Computed values

crystal & symmetry & case & method & remark & N(E) within ~0.4 eV of E$_F$ [states/eV per atom] \\
\hline
Al$_4$CoIr & P4/mmm & v$_{Al}$ (q = 0), calculated in a cell of 24 atoms & LDA & - & 0.373 \\
CoSe & P63/mmc & (11-20) surface, 3.5 Å film & r2SCAN & - & 0.712 \\
GeNi$_7$PtSi$_3$ & Pm & - & PBE & - & 0.401 \\
AlGaNP & Pmm2 & v$_{N}$ (q = 0), calculated in a cell of 32 atoms & PBE & - & 0.107 \\
HfNiPt$_5$Si$_8$V & Pm & - & revTPSS & - & 0.422 \\
NbWSe2Te2 & P-6m2 & Ta substituting for W, 1 in 4 & rev-vdW-DF2 & doubtful & 0.541 \\
Pt3NiSi4 & Pm & neutral Ni interstitial, 32-atom cell & PBE & - & 0.269 \\
AlSi$_3$W$_2$ & P4mm & - & PBEsol & - & 0.332 \\